DFT results

crystal; system; functional; remark; E_B(Rh 3d5/2) (E_F = 0, calibrated to one experimental line) [eV]; E_B(Rh 3d5/2) − E_B(substrate Rh 3d5/2) [eV]
bare Rh(111); "surface Rh atom (bonded to 9 Rh, and to Cl and Mo of the adsorbate; 0.1 Å above the adsorbate-free surface's top heavy atom) beside reacted MoOCl4 (split into Cl2MoO (on Rh) and 2 × Cl (on Rh)), coverage 1.01 per nm²"; RPBE ΔSCF on r²SCAN+rVV10 geometries; "its lab check passed, but had no case like this; other products may be lower"; 307.09; -0.13